| Formula | Space group | Functional | Mass density [g/cc] | Energy above the lowest-energy combination of other phases [meV/atom] | Cohesive energy E<sub>c</sub> [eV atom⁻¹] |
|---|---|---|---|---|---|
| NaLiF<sub>2</sub> (sodium lithium fluoride) | #166 | DFT-r2SCAN | 2.82 | 40 | 4.12 |